## Hf1 S2 Se2 Sn1 [Imm2]
PBE0 results
calculated smallest direct gap: 1.311 eV

## dolomite CaMgC$_2$O$_6$ [R$\bar{3}$]
rVV10+U+SOC results
calculated smallest direct gap: 5.533 eV

## 8H-ZnS [P6$_3$mc], at 6 GPa
optPBE-vdW results
calculated smallest direct gap: 2.327 eV
measured: ZnS (8H, P63mc) at ambient pressure: band gap = 3.83 eV

## YTlSSe [P-6m2], -3.6% uniaxial strain along [0001]
hybrid DFT (HSE06) results
calculated smallest direct gap: 2.821 eV
energy relative to the unstrained cell: 7.519 meV/atom
uniaxial stress, positive in tension: -2.373 GPa

## Al1 Nb1 O6 Sr2 [I4/m]
hybrid DFT (HSE06) results
remark: doubtful
calculated smallest direct gap: 4.607 eV

## double perovskite LiLa$_2$TaO$_6$
DFT (PBEsol) results
calculated smallest direct gap: 3.978 eV

## Ba1 Cd1 F4 [Cmc2$_1$], on the lattice of BaMgF4
DD-PBE0+SOC results
calculated smallest direct gap: 8.936 eV

## Mg4ZnSe5 [R3m], at 3 GPa
hybrid DFT (HSE06) results
calculated smallest direct gap: 3.208 eV

## Cu2HgSiS4 [Pc]
HSE12s results
calculated smallest direct gap: 2.231 eV
hole mass (harmonic mean over directions): 0.625 m_e

## GaBP2 [P3m1], +0.8% biaxial strain in the (10-10) plane
DFT (PBEsol) results
remark: doubtful: the gap is so narrow that the bands may be crossed or inverted
calculated smallest direct gap: 0.954 eV

## O3 Pb1 Ti1 [P2$_1$/m]
CAM-B3LYP results
calculated smallest direct gap: 7.241 eV

## SnZr2Se3S3 [P1]
HSE06+D3(BJ) results
calculated smallest direct gap: 0.990 eV
hole mass (harmonic mean over directions): 0.490 m_e

## ordered Ge$_{2.5}$Si$_{0.5}$N$_4$ [F$\bar{4}$3m]
DFT (LDA) results
calculated smallest direct gap: 1.894 eV

## As1 Au1 K1 Rb1 [Ama2]
hybrid DFT (HSE06) results
calculated smallest direct gap: 1.671 eV

## calcium ferrite-type CaAl2O4 [Pnma]
optB86b-vdW results
calculated smallest direct gap: 4.864 eV

## Cl6 Cs1 La1 Na2 [R3]
DFT (r2SCAN) results
calculated smallest direct gap: 4.980 eV